Relaxed structures from a DFT study of TiF4 adsorbed on Al-terminated Al3Ti(110) precovered with 7.1 CH3 per nm²

They can include metastable forms and reference structures, such as a clean host or a free molecule. Learned potentials proposed many of the starting structures, and made any amorphous part.

A slab (Al66C10F4H30Ti19), relaxed in rev-vdW-DF2 with the first 48 atoms held:
129
Lattice="10.842 0 0 -2.7105 12.9145 0 0 0 27.5" pbc="T T F"
Al 1.355 2.152 6
Al 4.066 2.152 6
Al 6.776 2.152 6
Al 9.487 2.152 6
Al -1.355 6.457 6
Al 1.355 6.457 6
Al 4.066 6.457 6
Al 6.776 6.457 6
Al -1.355 10.762 6
Al 1.355 10.762 6
Al 4.066 10.762 6
Al 6.776 10.762 6
Al 0 0 7.355
Ti 2.711 0 7.355
Al 5.421 0 7.355
Ti 8.132 0 7.355
Ti 0 4.305 7.355
Al 2.71 4.305 7.355
Ti 5.421 4.305 7.355
Al 8.132 4.305 7.355
Al 0 8.61 7.355
Ti 2.711 8.61 7.355
Al 5.421 8.61 7.355
Ti 8.131 8.61 7.355
Al 1.355 2.152 8.71
Al 4.066 2.152 8.71
Al 6.776 2.152 8.71
Al 9.487 2.152 8.71
Al -1.355 6.457 8.71
Al 1.355 6.457 8.71
Al 4.066 6.457 8.71
Al 6.776 6.457 8.71
Al -1.355 10.762 8.71
Al 1.355 10.762 8.71
Al 4.066 10.762 8.71
Al 6.776 10.762 8.71
Ti 0 0 10.066
Al 2.711 0 10.066
Ti 5.421 0 10.066
Al 8.132 0 10.066
Al 0 4.305 10.066
Ti 2.71 4.305 10.066
Al 5.421 4.305 10.066
Ti 8.132 4.305 10.066
Ti 0 8.61 10.066
Al 2.711 8.61 10.066
Ti 5.421 8.61 10.066
Al 8.131 8.61 10.066
Al 1.343 6.466 11.312
Al 1.353 10.809 11.342
Al 4.092 10.772 11.318
Al 9.469 2.114 11.356
Al 1.35 2.151 11.436
Al 4.088 2.156 11.447
Al 6.738 6.45 11.432
Al 9.459 6.435 11.43
Al 6.813 10.716 11.441
Al -1.344 10.761 11.536
Al 6.789 2.138 11.587
Al 4.026 6.468 11.556
Ti 2.742 0.013 12.687
Al 0.078 8.556 12.694
Ti 2.696 8.731 12.666
Ti 5.37 4.333 12.759
Al 8.071 4.343 12.848
Ti 8.17 8.527 12.785
Ti 5.46 12.846 12.769
Al 2.724 12.881 12.841
Ti -0.036 4.342 12.878
Al 5.453 8.614 12.871
Al -2.697 12.865 12.85
Al 2.671 4.197 12.968
Al 9.405 2.166 13.924
Al 1.598 6.537 13.897
Al 1.193 10.802 13.996
Al 4.075 10.78 13.988
Al 9.459 6.503 14.141
Al 4.212 2.103 14.203
Al 6.622 6.45 14.208
Al 6.825 10.792 14.163
Al 1.368 2.11 14.279
H 8.856 9.327 14.608
H 7.925 0.042 14.856
Al 6.358 3.705 15.039
Al 4.068 5.519 14.959
C -1.594 8.362 15.036
Al -0.967 12.271 14.961
C 8.361 1.034 15.189
H -0.033 4.377 15.211
Ti 2.725 8.706 15.264
H -0.582 8.61 15.385
C -0.703 5.21 15.53
F 4.09 7.35 15.635
H 7.515 1.533 15.671
F 1.447 7.236 15.651
F 1.29 10.072 15.712
F 3.892 10.239 15.757
H 8.626 8.18 15.922
H 9.068 0.736 15.981
H 9.271 4.72 15.991
H 5.576 0.838 16.07
C 4.612 1.372 16.061
C 6.809 6.684 16.23
C 6.841 10.542 16.152
H 3.844 0.613 16.266
C 1.094 2.152 16.299
H -0.141 5.763 16.296
H 6.694 7.762 16.42
H 6.082 9.787 16.398
H 0.194 1.611 16.63
H 0.969 3.204 16.599
H 7.775 6.361 16.645
H 7.797 10.21 16.57
C 3.425 4.87 16.731
H 6.549 11.474 16.659
H 3.345 3.78 16.82
H 6.028 6.183 16.816
H 1.948 1.754 16.865
H 4.606 2.087 16.895
C 6.888 3.547 16.949
H 2.432 5.295 16.942
C -1.096 11.844 16.883
H -1.02 10.759 17.041
H 7.875 3.982 17.16
H 6.896 2.509 17.308
H -2.009 12.211 17.37
H -0.23 12.306 17.385
H 4.096 5.233 17.527
H 6.153 4.094 17.558

A slab (Al66C10F4H30Ti19), relaxed in rev-vdW-DF2 with the first 48 atoms held:
129
Lattice="10.842 0 0 -2.7105 12.9145 0 0 0 27.5" pbc="T T F"
Al 1.355 2.152 6
Al 4.066 2.152 6
Al 6.776 2.152 6
Al 9.487 2.152 6
Al -1.355 6.457 6
Al 1.355 6.457 6
Al 4.066 6.457 6
Al 6.776 6.457 6
Al -1.355 10.762 6
Al 1.355 10.762 6
Al 4.066 10.762 6
Al 6.776 10.762 6
Al 0 0 7.355
Ti 2.711 0 7.355
Al 5.421 0 7.355
Ti 8.132 0 7.355
Ti 0 4.305 7.355
Al 2.71 4.305 7.355
Ti 5.421 4.305 7.355
Al 8.132 4.305 7.355
Al 0 8.61 7.355
Ti 2.711 8.61 7.355
Al 5.421 8.61 7.355
Ti 8.131 8.61 7.355
Al 1.355 2.152 8.71
Al 4.066 2.152 8.71
Al 6.776 2.152 8.71
Al 9.487 2.152 8.71
Al -1.355 6.457 8.71
Al 1.355 6.457 8.71
Al 4.066 6.457 8.71
Al 6.776 6.457 8.71
Al -1.355 10.762 8.71
Al 1.355 10.762 8.71
Al 4.066 10.762 8.71
Al 6.776 10.762 8.71
Ti 0 0 10.066
Al 2.711 0 10.066
Ti 5.421 0 10.066
Al 8.132 0 10.066
Al 0 4.305 10.066
Ti 2.71 4.305 10.066
Al 5.421 4.305 10.066
Ti 8.132 4.305 10.066
Ti 0 8.61 10.066
Al 2.711 8.61 10.066
Ti 5.421 8.61 10.066
Al 8.131 8.61 10.066
Al 1.343 6.466 11.312
Al 1.354 10.808 11.342
Al 4.092 10.772 11.318
Al 9.469 2.114 11.356
Al 1.35 2.152 11.436
Al 4.089 2.156 11.446
Al 6.739 6.449 11.431
Al 9.46 6.434 11.43
Al 6.813 10.715 11.442
Al -1.344 10.761 11.535
Al 6.789 2.138 11.587
Al 4.026 6.468 11.556
Ti 2.742 0.013 12.686
Al 0.079 8.556 12.694
Ti 2.697 8.731 12.666
Ti 5.371 4.332 12.758
Al 8.072 4.342 12.847
Ti 8.171 8.527 12.785
Ti 5.46 12.846 12.768
Al -2.697 12.865 12.849
Al 2.724 12.88 12.84
Ti -0.035 4.342 12.878
Al 5.454 8.614 12.871
Al 2.672 4.197 12.968
Al 9.407 2.165 13.925
Al 1.601 6.536 13.897
Al 1.194 10.802 13.996
Al 4.077 10.781 13.988
Al 9.462 6.502 14.141
Al 4.213 2.103 14.201
Al 6.624 6.449 14.207
Al 6.826 10.793 14.164
Al 1.37 2.108 14.278
H 8.855 9.323 14.613
H 7.913 0.053 14.858
Al 6.36 3.702 15.037
Al 4.072 5.517 14.96
C -1.589 8.359 15.038
Al -0.974 12.263 14.956
C 8.373 1.032 15.197
H -0.033 4.373 15.212
Ti 2.727 8.706 15.264
H -0.576 8.61 15.384
C -0.699 5.209 15.529
F 4.092 7.35 15.633
H 7.543 1.539 15.699
F 1.451 7.234 15.651
F 1.291 10.071 15.712
F 3.892 10.24 15.757
H 8.635 8.174 15.926
H 9.088 0.713 15.973
H 9.274 4.725 15.993
H 5.583 0.839 16.064
C 4.612 1.361 16.055
H 3.852 0.592 16.249
C 6.813 6.682 16.228
C 6.837 10.531 16.151
C 1.103 2.158 16.298
H -0.134 5.763 16.293
H 6.713 7.761 16.418
H 6.079 9.773 16.39
H 0.194 1.634 16.632
H 0.998 3.212 16.597
H 7.773 6.345 16.645
H 7.792 10.199 16.57
C 3.437 4.869 16.735
H 6.541 11.46 16.664
H 3.362 3.779 16.826
H 6.024 6.194 16.814
H 1.951 1.745 16.862
H 4.593 2.071 16.894
C 6.895 3.538 16.945
H 2.443 5.292 16.948
C -1.106 11.844 16.878
H -1.03 10.758 17.042
H 7.91 3.912 17.144
H 6.843 2.506 17.314
H -2.02 12.212 17.362
H -0.242 12.307 17.38
H 4.11 5.236 17.528
H 6.201 4.135 17.555

A slab (Al66C10F4H30Ti19), relaxed in rev-vdW-DF2 with the first 48 atoms held:
129
Lattice="10.842 0 0 -2.7105 12.9145 0 0 0 27.5" pbc="T T F"
Al 1.355 2.152 6
Al 4.066 2.152 6
Al 6.776 2.152 6
Al 9.487 2.152 6
Al -1.355 6.457 6
Al 1.355 6.457 6
Al 4.066 6.457 6
Al 6.776 6.457 6
Al -1.355 10.762 6
Al 1.355 10.762 6
Al 4.066 10.762 6
Al 6.776 10.762 6
Al 0 0 7.355
Ti 2.711 0 7.355
Al 5.421 0 7.355
Ti 8.132 0 7.355
Ti 0 4.305 7.355
Al 2.71 4.305 7.355
Ti 5.421 4.305 7.355
Al 8.132 4.305 7.355
Al 0 8.61 7.355
Ti 2.711 8.61 7.355
Al 5.421 8.61 7.355
Ti 8.131 8.61 7.355
Al 1.355 2.152 8.71
Al 4.066 2.152 8.71
Al 6.776 2.152 8.71
Al 9.487 2.152 8.71
Al -1.355 6.457 8.71
Al 1.355 6.457 8.71
Al 4.066 6.457 8.71
Al 6.776 6.457 8.71
Al -1.355 10.762 8.71
Al 1.355 10.762 8.71
Al 4.066 10.762 8.71
Al 6.776 10.762 8.71
Ti 0 0 10.066
Al 2.711 0 10.066
Ti 5.421 0 10.066
Al 8.132 0 10.066
Al 0 4.305 10.066
Ti 2.71 4.305 10.066
Al 5.421 4.305 10.066
Ti 8.132 4.305 10.066
Ti 0 8.61 10.066
Al 2.711 8.61 10.066
Ti 5.421 8.61 10.066
Al 8.131 8.61 10.066
Al 4.063 2.187 11.343
Al 4.061 6.45 11.313
Al 1.343 6.466 11.323
Al 4.074 10.744 11.334
Al 6.76 2.138 11.443
Al 1.359 2.152 11.434
Al 9.502 2.16 11.438
Al 9.483 6.439 11.436
Al -1.351 10.767 11.434
Al 1.357 10.787 11.436
Al 6.79 10.763 11.432
Al 6.785 6.428 11.453
Ti 2.74 8.615 12.74
Ti 5.423 12.872 12.695
Al 5.47 0.019 12.809
Al 2.644 4.339 12.828
Ti 5.359 4.3 12.772
Al 0.005 8.683 12.78
Ti 0.055 12.898 12.798
Al 8.064 4.159 12.916
Ti -0.017 4.346 12.888
Ti 8.15 8.539 12.884
Al 5.487 8.63 12.928
Al -2.685 12.907 12.917
Al 4.093 2.165 13.907
Al 1.429 6.523 13.948
Al 4.127 6.494 13.934
Al 4.064 10.716 14.025
Al 9.482 6.41 14.11
Al 9.482 1.981 14.24
Al 1.398 2.056 14.227
Al 6.747 6.272 14.247
Al 1.29 10.585 14.214
Al -1.422 10.784 14.201
Al 6.741 10.846 14.228
Al 6.81 1.847 14.297
H 3.213 0.17 15.055
H 0.031 4.104 15.07
H 5.079 4.396 15.067
H 8.358 8.708 15.174
C 4.313 3.616 15.305
C 1.21 12.265 15.33
C -0.584 4.994 15.354
C 9.119 7.92 15.396
Ti 2.837 8.488 15.379
H 3.374 4.134 15.539
H 2.193 12.713 15.5
F 1.549 6.953 15.729
F 4.109 7.04 15.745
H -0.791 8.417 15.684
H 9.36 4.583 15.832
F 3.917 10.078 15.809
F 1.33 9.565 15.874
H 0.004 5.525 16.114
C 1.779 2.01 16.222
H 4.696 3.143 16.217
C -1.381 10.894 16.23
C 6.385 11.272 16.176
C 6.452 1.618 16.273
C 9.466 2.117 16.257
C 6.764 6.074 16.261
H 8.711 7.397 16.27
H 5.428 11.79 16.321
H 0.822 11.89 16.286
H 5.43 1.303 16.521
H 2.82 1.76 16.464
H -1.456 11.95 16.53
H 7.181 11.938 16.529
H 7.135 0.84 16.645
H 8.616 2.712 16.608
H 5.911 5.464 16.589
H 7.675 5.589 16.644
H 9.363 1.107 16.68
H 1.143 1.242 16.685
H -0.473 2.576 16.664
H 1.553 2.975 16.702
H 6.665 7.056 16.749
H 8.608 10.354 16.652
H -0.481 10.466 16.681
H 6.656 2.54 16.838
H 6.376 10.365 16.802

A slab (Al66C10F4H30Ti19), relaxed in rev-vdW-DF2 with the first 48 atoms held:
129
Lattice="10.842 0 0 -2.7105 12.9145 0 0 0 27.5" pbc="T T F"
Al 1.355 2.152 6
Al 4.066 2.152 6
Al 6.776 2.152 6
Al 9.487 2.152 6
Al -1.355 6.457 6
Al 1.355 6.457 6
Al 4.066 6.457 6
Al 6.776 6.457 6
Al -1.355 10.762 6
Al 1.355 10.762 6
Al 4.066 10.762 6
Al 6.776 10.762 6
Al 0 0 7.355
Ti 2.711 0 7.355
Al 5.421 0 7.355
Ti 8.132 0 7.355
Ti 0 4.305 7.355
Al 2.71 4.305 7.355
Ti 5.421 4.305 7.355
Al 8.132 4.305 7.355
Al 0 8.61 7.355
Ti 2.711 8.61 7.355
Al 5.421 8.61 7.355
Ti 8.131 8.61 7.355
Al 1.355 2.152 8.71
Al 4.066 2.152 8.71
Al 6.776 2.152 8.71
Al 9.487 2.152 8.71
Al -1.355 6.457 8.71
Al 1.355 6.457 8.71
Al 4.066 6.457 8.71
Al 6.776 6.457 8.71
Al -1.355 10.762 8.71
Al 1.355 10.762 8.71
Al 4.066 10.762 8.71
Al 6.776 10.762 8.71
Ti 0 0 10.066
Al 2.711 0 10.066
Ti 5.421 0 10.066
Al 8.132 0 10.066
Al 0 4.305 10.066
Ti 2.71 4.305 10.066
Al 5.421 4.305 10.066
Ti 8.132 4.305 10.066
Ti 0 8.61 10.066
Al 2.711 8.61 10.066
Ti 5.421 8.61 10.066
Al 8.131 8.61 10.066
Al 1.386 2.12 11.35
Al -1.379 10.771 11.327
Al 1.327 10.758 11.341
Al 6.756 2.137 11.43
Al 9.505 2.147 11.412
Al 1.346 6.424 11.439
Al 9.485 6.45 11.37
Al 4.093 6.463 11.413
Al 4.037 10.781 11.398
Al 6.774 10.796 11.439
Al 6.798 6.477 11.547
Al 4.063 2.123 11.58
Ti 5.454 4.326 12.717
Ti 2.659 8.598 12.708
Ti -0.026 12.85 12.73
Ti 5.407 12.89 12.74
Ti 0.07 4.309 12.838
Al 2.759 4.337 12.819
Al -0.063 8.592 12.785
Al 5.295 8.678 12.75
Ti 8.056 8.725 12.784
Al 10.824 0.015 12.856
Al 8.228 4.181 12.859
Al 2.718 12.833 12.867
Al 1.498 2.136 13.91
Al 9.351 6.529 14.01
Al -1.345 10.813 13.98
Al 1.351 10.754 14.017
Al 9.529 2.034 14.231
Al 6.628 2.129 14.165
Al 1.381 6.577 14.227
Al 4.187 6.555 14.188
Al 4.039 10.724 14.222
Al 6.78 10.92 14.392
H 7.298 7.898 14.513
Al 6.749 5.257 14.773
H 2.904 0.018 14.853
Al 4.366 3.702 14.954
H 0.121 4.059 14.966
C 6.963 8.878 14.971
C 2.536 1.028 15.209
C 0.547 5.033 15.307
H 5.956 8.64 15.346
Ti -0.05 8.751 15.37
H 3.42 1.478 15.674
F -1.374 7.282 15.74
H 7.611 9.013 15.849
F -1.33 10.219 15.765
F 1.176 10.291 15.802
H 1.451 4.74 15.867
F 1.324 7.527 15.943
H 1.832 0.759 16.016
H -0.167 5.426 16.045
C 6.447 1.535 16.087
C 9.706 2.275 16.23
C 4.182 6.92 16.183
C 4.041 10.609 16.24
C 7.119 11.753 16.198
H 7.99 12.425 16.192
H 7.204 0.758 16.262
H 5.466 1.072 16.275
H 3.904 7.975 16.307
H 9.307 3.258 16.519
H 6.243 12.344 16.496
H -0.085 2.238 16.56
H 3.276 9.905 16.586
H 3.787 11.603 16.641
C 7.3 5.429 16.674
H 3.414 6.327 16.702
H 5.136 6.753 16.701
H 5.007 10.314 16.67
H 9.157 1.509 16.789
H 6.606 2.337 16.825
H 8.304 5.013 16.842
C 3.858 3.606 16.87
H 2.77 3.678 17.023
H 7.321 6.478 17.004
H 7.288 10.98 16.963
H 4.191 2.664 17.328
H 6.596 4.88 17.32
H 4.328 4.43 17.425

A slab (Al66C10F4H30Ti19), relaxed in rev-vdW-DF2 with the first 48 atoms held:
129
Lattice="10.842 0 0 -2.7105 12.9145 0 0 0 27.5" pbc="T T F"
Al 1.355 2.152 6
Al 4.066 2.152 6
Al 6.776 2.152 6
Al 9.487 2.152 6
Al -1.355 6.457 6
Al 1.355 6.457 6
Al 4.066 6.457 6
Al 6.776 6.457 6
Al -1.355 10.762 6
Al 1.355 10.762 6
Al 4.066 10.762 6
Al 6.776 10.762 6
Al 0 0 7.355
Ti 2.711 0 7.355
Al 5.421 0 7.355
Ti 8.132 0 7.355
Ti 0 4.305 7.355
Al 2.71 4.305 7.355
Ti 5.421 4.305 7.355
Al 8.132 4.305 7.355
Al 0 8.61 7.355
Ti 2.711 8.61 7.355
Al 5.421 8.61 7.355
Ti 8.131 8.61 7.355
Al 1.355 2.152 8.71
Al 4.066 2.152 8.71
Al 6.776 2.152 8.71
Al 9.487 2.152 8.71
Al -1.355 6.457 8.71
Al 1.355 6.457 8.71
Al 4.066 6.457 8.71
Al 6.776 6.457 8.71
Al -1.355 10.762 8.71
Al 1.355 10.762 8.71
Al 4.066 10.762 8.71
Al 6.776 10.762 8.71
Ti 0 0 10.066
Al 2.711 0 10.066
Ti 5.421 0 10.066
Al 8.132 0 10.066
Al 0 4.305 10.066
Ti 2.71 4.305 10.066
Al 5.421 4.305 10.066
Ti 8.132 4.305 10.066
Ti 0 8.61 10.066
Al 2.711 8.61 10.066
Ti 5.421 8.61 10.066
Al 8.131 8.61 10.066
Al 1.317 6.468 11.328
Al 1.371 10.775 11.32
Al 4.093 10.776 11.323
Al 1.361 2.125 11.434
Al 4.103 2.132 11.426
Al 9.499 2.128 11.439
Al 6.756 6.468 11.449
Al -1.356 10.78 11.415
Al 9.467 6.442 11.527
Al 6.794 10.766 11.458
Al 6.782 2.106 11.56
Al 4.015 6.456 11.55
Ti 5.42 4.347 12.749
Ti 8.149 8.628 12.682
Ti 2.697 8.7 12.652
Ti 0.085 12.85 12.697
Al 8.091 4.232 12.758
Al 0.012 8.598 12.819
Al 5.426 8.61 12.839
Ti 5.49 12.864 12.783
Ti -0.002 4.281 12.861
Al 2.762 12.814 12.855
Al -2.642 12.892 12.868
Al 2.713 4.163 12.954
Al 1.645 6.493 13.877
Al 1.354 10.71 14.012
Al 4.141 10.748 13.999
Al 4.323 2.131 14.13
Al 9.573 2.283 14.095
Al 1.526 1.961 14.212
Al 6.917 6.566 14.212
Al -1.321 10.932 14.247
Al 6.853 10.492 14.322
H -0.776 5.155 14.676
H 7.988 0.202 14.925
Al 4.196 5.497 14.944
Al 6.443 3.741 15.009
Al 9.1 8.163 14.995
C -0.609 4.122 15.095
Ti 2.784 8.62 15.25
C 8.619 1.041 15.331
F 1.551 7.081 15.634
F 4.218 7.311 15.576
H 0.292 4.135 15.72
F 1.397 9.985 15.733
F 3.912 10.183 15.745
H 9.372 4.003 15.775
H 9.389 0.534 15.932
C 4.664 1.232 15.921
H 3.977 0.375 15.986
H 5.687 0.825 15.964
H 7.933 1.55 16.017
C 1.316 1.9 16.214
C -1.138 11.339 16.225
C 6.936 6.591 16.26
C 6.618 10.416 16.325
H -0.186 11.859 16.401
H -1.956 12.013 16.515
H 1.924 1.081 16.615
H 0.285 1.751 16.57
H 6.911 7.646 16.576
H 5.963 9.568 16.564
H 1.688 2.837 16.653
C 3.545 4.852 16.718
H 6.07 6.122 16.747
H 7.83 6.13 16.703
H 6.144 11.318 16.743
H 4.501 1.868 16.803
H 2.474 5.082 16.841
C -1.038 7.864 16.814
H 7.572 10.267 16.844
C 6.887 3.493 16.932
H 3.678 3.777 16.893
H -1.156 10.464 16.886
H -0.789 6.802 16.972
H -0.131 8.454 16.994
H 7.909 3.798 17.204
H 6.741 2.457 17.265
H 6.198 4.116 17.521
H 4.072 5.395 17.521
H 9.048 8.147 17.562

A slab (Al66C10F4H30Ti19), relaxed in rev-vdW-DF2 with the first 48 atoms held:
129
Lattice="10.842 0 0 -2.7105 12.9145 0 0 0 27.5" pbc="T T F"
Al 1.355 2.152 6
Al 4.066 2.152 6
Al 6.776 2.152 6
Al 9.487 2.152 6
Al -1.355 6.457 6
Al 1.355 6.457 6
Al 4.066 6.457 6
Al 6.776 6.457 6
Al -1.355 10.762 6
Al 1.355 10.762 6
Al 4.066 10.762 6
Al 6.776 10.762 6
Al 0 0 7.355
Ti 2.711 0 7.355
Al 5.421 0 7.355
Ti 8.132 0 7.355
Ti 0 4.305 7.355
Al 2.71 4.305 7.355
Ti 5.421 4.305 7.355
Al 8.132 4.305 7.355
Al 0 8.61 7.355
Ti 2.711 8.61 7.355
Al 5.421 8.61 7.355
Ti 8.131 8.61 7.355
Al 1.355 2.152 8.71
Al 4.066 2.152 8.71
Al 6.776 2.152 8.71
Al 9.487 2.152 8.71
Al -1.355 6.457 8.71
Al 1.355 6.457 8.71
Al 4.066 6.457 8.71
Al 6.776 6.457 8.71
Al -1.355 10.762 8.71
Al 1.355 10.762 8.71
Al 4.066 10.762 8.71
Al 6.776 10.762 8.71
Ti 0 0 10.066
Al 2.711 0 10.066
Ti 5.421 0 10.066
Al 8.132 0 10.066
Al 0 4.305 10.066
Ti 2.71 4.305 10.066
Al 5.421 4.305 10.066
Ti 8.132 4.305 10.066
Ti 0 8.61 10.066
Al 2.711 8.61 10.066
Ti 5.421 8.61 10.066
Al 8.131 8.61 10.066
Al 1.398 6.466 11.343
Al -1.362 10.764 11.277
Al 1.351 2.127 11.419
Al 4.081 2.132 11.425
Al 6.789 2.116 11.375
Al -1.327 6.484 11.428
Al 4.056 6.468 11.352
Al 6.773 6.474 11.445
Al 1.352 10.742 11.447
Al 4.071 10.755 11.443
Al 9.459 2.189 11.481
Al 6.781 10.786 11.465
Ti 0.069 4.347 12.705
Ti 5.451 4.304 12.728
Ti 8.164 8.617 12.727
Ti -0.018 12.893 12.701
Ti 8.108 0.034 12.842
Ti 2.718 8.587 12.757
Al 10.813 0.082 12.942
Al 0.017 8.57 12.935
Al 5.455 8.632 12.93
Al 2.666 12.832 12.897
Al 2.752 4.185 12.952
Al 8.17 4.451 12.951
Al -1.359 10.765 13.836
Al 1.39 6.362 13.925
Al 4.109 6.364 13.932
Al 6.807 2.251 13.985
Al 1.413 2.094 14.204
Al 4.126 2.18 14.234
Al 9.594 2.448 14.246
Al 4.064 10.663 14.218
Al -1.279 6.487 14.311
Al 6.774 6.579 14.32
Al 1.295 10.803 14.259
Al 6.844 10.8 14.264
H 7.945 -0.001 15.108
H 2.706 8.499 15.08
C 2.709 7.394 15.258
C 7.215 0.815 15.367
H 6.289 0.32 15.689
H 1.856 7.202 15.944
H 3.575 7.196 15.923
C 1.26 1.43 16.114
H 7.671 1.317 16.232
C 4.337 2.304 16.242
C 9.348 3.022 16.162
C 4.229 10.335 16.213
C 0.925 10.81 16.247
C 7.373 10.951 16.211
H 2.095 0.744 16.32
H 0.324 0.87 16.252
H 8.383 3.535 16.31
C -0.958 6.686 16.298
C 6.559 6.713 16.323
H 8.407 11.312 16.337
H -0.694 3.75 16.373
H 5.009 9.579 16.397
H 5.289 2.796 16.491
H -0.098 11.148 16.477
H 3.502 2.918 16.608
H 0.024 6.299 16.618
H 5.533 6.979 16.622
H -1.023 7.749 16.583
H 3.291 9.951 16.634
H 7.233 7.478 16.735
H 1.05 9.809 16.69
H 7.305 9.968 16.703
H 6.719 11.655 16.75
H 4.298 1.329 16.75
H 6.804 5.746 16.792
H 4.5 11.241 16.773
H 1.616 11.499 16.76
H 1.287 2.248 16.85
H 9.432 2.208 16.896
H 9.13 6.129 16.873
F 3.575 5.29 17.548
F 6.014 4.01 18.609
Ti 4.341 4.472 18.927
F 3.379 3.097 19.455
F 4.363 5.633 20.247

A slab (Al66C10F4H30Ti19), relaxed in rev-vdW-DF2 with the first 48 atoms held:
129
Lattice="10.842 0 0 -2.7105 12.9145 0 0 0 27.5" pbc="T T F"
Al 1.355 2.152 6
Al 4.066 2.152 6
Al 6.776 2.152 6
Al 9.487 2.152 6
Al -1.355 6.457 6
Al 1.355 6.457 6
Al 4.066 6.457 6
Al 6.776 6.457 6
Al -1.355 10.762 6
Al 1.355 10.762 6
Al 4.066 10.762 6
Al 6.776 10.762 6
Al 0 0 7.355
Ti 2.71 0 7.355
Al 5.421 0 7.355
Ti 8.132 0 7.355
Ti 0 4.305 7.355
Al 2.71 4.305 7.355
Ti 5.421 4.305 7.355
Al 8.132 4.305 7.355
Al 0 8.61 7.355
Ti 2.71 8.61 7.355
Al 5.421 8.61 7.355
Ti 8.132 8.61 7.355
Al 1.355 2.152 8.71
Al 4.066 2.152 8.71
Al 6.776 2.152 8.71
Al 9.487 2.152 8.71
Al -1.355 6.457 8.71
Al 1.355 6.457 8.71
Al 4.066 6.457 8.71
Al 6.776 6.457 8.71
Al -1.355 10.762 8.71
Al 1.355 10.762 8.71
Al 4.066 10.762 8.71
Al 6.776 10.762 8.71
Ti 0 0 10.066
Al 2.71 0 10.066
Ti 5.421 0 10.066
Al 8.132 0 10.066
Al 0 4.305 10.066
Ti 2.71 4.305 10.066
Al 5.421 4.305 10.066
Ti 8.132 4.305 10.066
Ti 0 8.61 10.066
Al 2.71 8.61 10.066
Ti 5.421 8.61 10.066
Al 8.132 8.61 10.066
Al 9.477 2.159 11.281
Al 1.365 10.757 11.282
Al 4.077 2.14 11.435
Al 1.363 6.445 11.426
Al 4.074 6.421 11.374
Al 9.471 6.437 11.424
Al -1.323 10.743 11.437
Al 4.061 10.773 11.449
Al 6.785 10.797 11.416
Al 1.345 2.129 11.454
Al 6.785 2.185 11.463
Al 6.746 6.497 11.46
Ti 8.155 0.021 12.72
Ti -0.023 4.29 12.708
Ti 2.724 8.591 12.712
Ti 8.164 8.669 12.736
Ti 0.022 12.863 12.716
Ti 5.393 4.327 12.844
Al 5.465 0.032 12.93
Al 2.662 4.212 12.908
Al 0.013 8.524 12.946
Al 5.438 8.713 12.925
Al -2.67 12.848 12.944
Al 8.098 4.37 12.95
Al 9.489 2.146 13.841
Al 1.375 10.749 13.842
Al 4.075 6.516 13.991
Al 4.046 2.026 14.177
Al -1.307 6.38 14.217
Al 1.396 6.477 14.239
Al 6.856 6.663 14.184
Al 6.793 10.799 14.222
Al 1.291 2.173 14.281
Al 6.837 2.163 14.274
Al -1.286 10.668 14.294
Al 4.023 10.75 14.269
H 5.207 4.264 15.124
C 4.513 5.106 15.396
H 3.582 4.641 15.75
C 4.107 1.446 16.115
C 6.633 7.41 16.05
C 6.86 11.486 16.126
C 7.239 2.376 16.241
H 5.009 5.61 16.237
C 9.39 5.832 16.159
C 1.656 6.731 16.229
H 5.655 7.905 16.165
H 7.414 8.177 16.188
H 3.274 0.756 16.309
H 5.043 0.911 16.329
C 0.954 2.223 16.266
H 8.461 5.269 16.333
C -0.878 10.412 16.253
C 3.701 10.628 16.256
H 7.788 12.052 16.293
H 6.014 12.166 16.306
H 8.212 2.87 16.396
H -0.606 5.172 16.401
H 0.049 9.826 16.373
H -0.05 2.614 16.499
H 2.611 7.233 16.455
H 2.754 10.114 16.484
H 0.846 7.371 16.614
H 1.036 1.218 16.709
H 7.28 1.397 16.745
H 6.475 2.992 16.741
H 4.512 10.067 16.746
H 3.661 11.633 16.706
H 4.018 2.295 16.81
H 1.685 2.877 16.767
H 1.629 5.777 16.776
H 6.751 6.661 16.846
H 9.408 6.694 16.842
H -1.687 9.866 16.763
H -0.735 11.376 16.765
H 6.814 10.666 16.859
F 3.23 4.189 18.58
F 5.99 4.963 18.707
Ti 4.711 4.071 19.533
F 5.176 2.384 19.696
F 4.443 4.767 21.125
